DFT results

compound, case, method, remark, rise in potential energy 536.6 fs into the simulation [eV]
monoclinic-phase HfO2(-111) without adsorbates, "one impact of a neutral 50 eV Xe atom, incident along the normal, on a line that passes 0.80 Å from O 1.2 Å below the top and 1.59 Å from Hf 1.2 Å below the top, slab at 0 K, depths below the host's highest atom, negative above it", r²SCAN molecular dynamics, "one trajectory, not a mean", 15.15